DFT results

Cr2Hf3N5 in I4/mmm | r²SCAN | formation energy: -1.46 eV atom⁻¹
NbTaO5 in P21/m | SCAN (remark: doubtful: it includes the strain energy of another functional's geometry) | formation energy: -2.92 eV atom⁻¹
Cs2TlSb in P21/m | rSCAN (remark: doubtful: it includes the strain energy of another functional's geometry) | formation energy: -0.43 eV atom⁻¹
HNiOCl in P63mc | r²SCAN | formation energy: -1.09 eV atom⁻¹